DD-PBE0 on HSE06 geometries run on α-Al₂O₃ (R3̄c), C-F pair (C_Al–F_O), charge +3, spin 1/2, about C1 symmetry, nucleus: Al with 5 O at 1.80 to 1.92 Å, 1.9 Å from the atom with the most spin finished: ²⁷Al quadrupolar coupling constant = -5.74 MHz, atomic spin population (Voronoi partitioning) = -0.004 electrons
DD-PBE0 on HSE06 geometries run on wurtzite AlN, Os atom occupying an Al lattice site, charge +2, spin 1/2, about Cs symmetry, nucleus: Al with 4 N at 1.85 to 1.98 Å, 2.99 Å from the atom with the most spin, mean of 2 alike finished: ²⁷Al quadrupolar coupling constant = 11.7 MHz, atomic spin population (Voronoi partitioning) = 0.010 electrons